Formula; Symmetry; System; Theory; Result
C5H5N3O; P-1, No. 2; -; r²SCAN+D3(BJ); lowest zone-center optical phonon frequency (negative if imaginary) 54.44 cm-1
HfSc2PdCu2Zn3; Amm2; +1.5% biaxial strain in the (001) plane; r²SCAN; "longest center-to-vertex distance in the Sc coordination polyhedron 3.452 Å; relative change in the (001) interplanar spacing -1.842 %"
AlSe; -; sheet, -1% biaxial strain in its plane; HSE06@PBE; calculated E_gap 2.75 eV
In4BiAs2Sb; C2, No. 5; -; MACE-MPA-0 (machine-learned potential); mean atomic volume 33.9 A^3/atom